DFT results

infinite-layer LaNiO<sub>2</sub>, point defect Rh<sub>Ni</sub>, substituted fraction x = 1/8 by DFT-r2SCAN → lattice constant a 3.965 Å, lattice constant c 3.370 Å, mean distance from the doped site to its 4 nearest neighbours 2.028 Å, change in volume per atom 0.826 %
Hf<sub>3</sub>N<sub>8</sub>TaZr<sub>4</sub> (R-3m, No. 166), point defect Bi<sub>Zr</sub> (site 1 of 2), substituted fraction x = 1/8 by r²SCAN+SOC → substitution energy 7.17 eV
Al<sub>3</sub>AsPSb (P1, No. 1), neutral point defect V<sub>P</sub> (site 1 of 2), 48-site supercell, all Δμ = 0 relative to the elemental phases by PET-OMat-S (machine-learned potential) → formation energy 3.79 eV
LaMnF5 (C2/c), neutral F vacancy (next to 1 Mn), 28-atom cell by PBEsol+DMFT (remark: not the ground state) → largest lasting moment of a d shell in the paramagnet 4.918 μB, largest instantaneous moment of a d shell 4.926 μB
Pt<sub>2</sub>S<sub>2</sub>SeTe (Cm, No. 8), neutral point defect V<sub>Se</sub> (site 1 of 2), calculated in a cell of 36 atoms by DFT-r2SCAN → density of states within about 0.4 eV of the Fermi level 0.232 states/eV per atom
SSb<sub>4</sub>SeTe<sub>4</sub> (R3m, No. 160), neutral point defect Se<sub>i</sub>, calculated in a cell of 40 atoms by HSE06+D3(BJ) → calculated gap between filled and empty levels 0.000 eV
Cd<sub>3</sub>S<sub>2</sub>Te<sub>2</sub>Zn (P3m1, No. 156) by N12-SX → mean electron effective mass 0.16 electron masses
modified-fluorite O<sub>2</sub>Ru, point defect Se<sub>Ru</sub>, substituted fraction x = 1/8 by DFT-HSE06 → density of states within about 0.4 eV of the Fermi level 0.230 states/eV per atom
Cs<sub>2</sub>F<sub>4</sub>Hg(001) surface (I4/mmm, No. 139), t<sub>film</sub> = 7.1 Å by WC → electron affinity 2.08 eV
HfN<sub>3</sub>NbTi(11-20) surface (P3m1, No. 156), t<sub>film</sub> = 9.3 Å by DFT-HSE06 → work function 2.87 eV
AsLaRu<sub>2</sub>Si(100) surface (I4mm, No. 107), t<sub>film</sub> = 12.6 Å by DFT-r2SCAN → work function 4.01 eV
CsScCdBr6 (P312), (11-20) surface, 14.0 Å film by HISS → electron affinity 3.38 eV
Cd<sub>2</sub>HgTe<sub>4</sub>Zn (P-42m, No. 111), point defect In<sub>Hg</sub>, substituted fraction x = 1/4 by DFT-HSE06 → calculated widest gap near the Fermi level 0.974 eV, calculated gap between filled and empty levels 0.000 eV
MoSSe (Pmmn, No. 59), 2D sheet, number of layers: 1 by r²SCAN+D3(BJ)-ATM → calculated smallest direct gap 1.643 eV
hexagonal Gd<sub>2</sub>O<sub>3</sub> (P-3m1, No. 164), point defect Mo<sub>Gd</sub>, substituted fraction x = 1/12 by DFT-PBEsol → lattice constant a 3.670 Å, lattice constant c 5.862 Å, mean distance from the doped site to its 7 nearest neighbours 2.354 Å, change in volume per atom -1.275 %
BaO<sub>8</sub>Ta<sub>5</sub> (P4/m, No. 83), neutral point defect V<sub>Ta</sub> (4-fold site), 28-site supercell, all Δμ = 0 relative to the elemental phases by DFT-HSE06 (remark: doubtful: it includes the strain energy of another functional's geometry) → formation energy 4.66 eV
γ′-AlNi<sub>3</sub> (Pm-3m, No. 221), point defect Rh<sub>Al</sub>, substituted fraction x = 1/8 by DFT-r2SCAN → substitution energy 2.13 eV
HfZrVTe4Se2 (P1) by HSE06+D3(BJ) → density of states within about 0.4 eV of the Fermi level 0.258 states/eV per atom, spin polarisation near the Fermi level 24.66 %, largest spin moment on one atom 1.927 μB
In<sub>2</sub>Pt<sub>5</sub> (Cccm, No. 66) by MS-B86bl → density of states within about 0.4 eV of the Fermi level 0.519 states/eV per atom
CdHgMgPbSe<sub>4</sub> (I-4, No. 82) by DFT-HSE06 → formation energy -0.69 eV per atom
Al<sub>2</sub>C<sub>3</sub>Th<sub>2</sub>(010) surface (Pnnm, No. 58), t<sub>film</sub> = 17.3 Å by DFT-r2SCAN → density of states within about 0.2 eV of the Fermi level 0.186 states/eV per atom
B<sub>2</sub>NP(110) surface (Pmc2<sub>1</sub>, No. 26), t<sub>film</sub> = 7.5 Å by WC → ionization potential 5.20 eV
Ni<sub>4</sub>Pd<sub>3</sub>PtSi<sub>8</sub> (Pm, No. 6), point defect Co<sub>Ni</sub> (10-fold site), substituted fraction x = 1/8 by DFT-r2SCAN → substitution energy -0.04 eV
AlFeMn<sub>2</sub> (Fm-3m, No. 225) by DFT (LDA) (remark: not the ground state) → net magnetic moment 1.66 μB per atom